{"formula": "tetragonal barium aluminum germanide (Ba2Al7Ge)", "sg": "P-4m2", "xc": "r²SCAN", "avg. Bader vol. (Ba) [Å3]": 26.7, "avg. Bader vol. (Al) [Å3]": 22.0, "avg. Bader vol. (Ge) [Å3]": 29.3}